Computed values

| compound | space group | case | theory | remark | result |
|---|---|---|---|---|---|
| alpha-quartz SiO2 | P3_221 | vacancy-nitrogen pair (V_O–N_O), in the lowest form on its migration path | PBEsol | a rival form or path lies close; not checked against measurements | lowest eigenvalue of the elastic dipole tensor in charge state -1, with the Fermi level at the VBM (positive for lattice expansion) -5.2 eV; intermediate principal component of the defect elastic dipole in charge state -1, Fermi energy at the valence-band maximum, positive for a defect that expands the host 0.2 eV; P1 in the -1 charge state for EF = Ev (elastic dipole principal values ordered P1 ≥ P2 ≥ P3, positive for dilatation of the crystal) 3.2 eV |
| argutite (GeO2) | - | silicon atom occupying a germanium lattice site, in its lowest form at each charge | HSE06 | not checked against measurements | lowest eigenvalue of the elastic dipole tensor in charge state 0 (positive for lattice expansion) -10.4 eV; median of the three elastic dipole tensor eigenvalues for the defect with charge 0 (positive when the crystal tends to expand) -7.3 eV; largest principal value of the elastic dipole tensor in charge state 0 (positive for lattice expansion) -5.9 eV |